DFT results

According to r2SCAN, osmium on the hafnium site in baddeleyite-type HfO2 (lowest-energy structure taken separately for each charge) (remark: the supercell may bias an open shell's anisotropy; not checked against measurements) has a minimum principal component of the elastic dipole tensor, charge state -1, Fermi level at the valence band maximum (positive for expansion) of -4.7 eV, an intermediate principal component of the defect elastic dipole in charge state -1, Fermi energy at the valence-band maximum, positive for a defect that expands the host of 1.3 eV and a largest elastic dipole eigenvalue at charge -1, Fermi energy at the valence-band maximum (positive if the lattice expands) of 5.1 eV.
At the HSE06 level, chlorine on the carbon site adjacent to a hydrogen interstitial in 4H-SiC (lowest-energy structure taken separately for each charge) (remark: not checked against measurements) shows a minimum principal component of the elastic dipole tensor, charge state +1, Fermi level at the valence band maximum (positive for expansion) of 17.6 eV, an intermediate principal component of the defect elastic dipole in charge state +1, Fermi energy at the valence-band maximum, positive for a defect that expands the host of 21.6 eV and a largest elastic dipole eigenvalue at charge +1, Fermi energy at the valence-band maximum (positive if the lattice expands) of 22.9 eV.
According to DD-r²SCAN, C on N's site next to Si on Al's site in wurtzite AlN (space group P63mc) (in its lowest form at each charge) (remark: not checked against measurements) has a minimum principal component of the elastic dipole tensor, charge state +1, Fermi level at the valence band maximum (positive for expansion) of -1.8 eV, an intermediate principal component of the defect elastic dipole in charge state +1, Fermi energy at the valence-band maximum, positive for a defect that expands the host of -1.4 eV and a largest elastic dipole eigenvalue at charge +1, Fermi energy at the valence-band maximum (positive if the lattice expands) of 4.8 eV.
At the DD-r²SCAN level, an aluminum substitutional adjacent to an aluminum substitutional in Si (lowest-energy structure taken separately for each charge) shows a minimum principal component of the elastic dipole tensor, charge state -1, Fermi level at the valence band maximum (positive for expansion) of 2.1 eV, an intermediate principal component of the defect elastic dipole in charge state -1, Fermi energy at the valence-band maximum, positive for a defect that expands the host of 9.3 eV and a largest elastic dipole eigenvalue at charge -1, Fermi energy at the valence-band maximum (positive if the lattice expands) of 9.3 eV.
According to r2SCAN, phosphorus on the oxygen site in α-Al2O3 (space group No. 167) (lowest-energy structure taken separately for each charge) (remark: not checked against measurements) has a minimum principal component of the elastic dipole tensor, charge state -1, Fermi level at the valence band maximum (positive for expansion) of 19.9 eV, an intermediate principal component of the defect elastic dipole in charge state -1, Fermi energy at the valence-band maximum, positive for a defect that expands the host of 32.7 eV and a largest elastic dipole eigenvalue at charge -1, Fermi energy at the valence-band maximum (positive if the lattice expands) of 41.4 eV.
At the HSEsol level, an oxygen interstitial adjacent to an oxygen interstitial in cubic In2O3 (lowest-energy structure taken separately for each charge) (remark: the supercell may bias an open shell's anisotropy; not checked against measurements) shows a minimum principal component of the elastic dipole tensor, charge state +1, Fermi level at the valence band maximum (positive for expansion) of 13.7 eV, an intermediate principal component of the defect elastic dipole in charge state +1, Fermi energy at the valence-band maximum, positive for a defect that expands the host of 19.6 eV and a largest elastic dipole eigenvalue at charge +1, Fermi energy at the valence-band maximum (positive if the lattice expands) of 25.5 eV.
At the DD-r²SCAN level, lithium on the gallium site adjacent to a hydrogen interstitial in β-Ga2O3 (space group No. 12) (lowest-energy structure taken separately for each charge) (remark: not checked against measurements) shows a minimum principal component of the elastic dipole tensor, charge state -1, Fermi level at the valence band maximum (positive for expansion) of -1.2 eV, an intermediate principal component of the defect elastic dipole in charge state -1, Fermi energy at the valence-band maximum, positive for a defect that expands the host of 1.7 eV and a largest elastic dipole eigenvalue at charge -1, Fermi energy at the valence-band maximum (positive if the lattice expands) of 3.9 eV.